DFT results

* La4Co2Sn5 [Amm2]: r2SCAN formation enthalpy -0.55 eV/atom
* Cr2Ga [I4/mmm, #139]: r2SCAN ρ 7.09 g/cm^3, energy relative to competing phases 14 meV/atom, E_coh 3.35 eV/atom, DOS at the Fermi level 0.23 per eV per atom